First-principles data

| Crystal | Theory | Result |
|---|---|---|
| negatively charged NV center in diamond with back-site silicon at a strain of (+1%, −2%, −0.5%) | Our DFT code (PBE, 216 sites) | D value 2217 MHz; E (ZFS) 45.9 MHz; dipolar coupling constant b for ¹³C on site C1 24.2 MHz |
| singly negative NV centre with tin on three back sites in zinc-blende SiC subjected to a lattice strain of (0, 0, −2) percent | VASP (PBE) | D value 1493 MHz; Fermi contact interaction for carbon-13 at C1 62.3 MHz; dipolar coupling constant b for ¹³C on site C1 20.9 MHz |